First-principles data

## H₂S adsorbate on the clean (110) surface of niobium, intact molecule, surface coverage 0.81 nm^-2
r2SCAN+rVV10 results
remark: at best metastable, as a reacted form is lower in r2SCAN+rVV10
shortest bond length between an S atom of the adsorbate and an Nb atom of the surface: 2.53 Å
largest Δr(S–H) upon adsorption: 0.022 Å